DFT results

the reaction CH3OH* → CH3O* + H* on Ru(0001) precovered with 1.9 (EtCp) per nm² (1.59 nm² cell) was studied in RPBE//rev-vdW-DF2 (remark: not checked against measurements), where its reaction energy relative to isolated adsorbed species, without coadsorbate interactions equals -0.26 eV.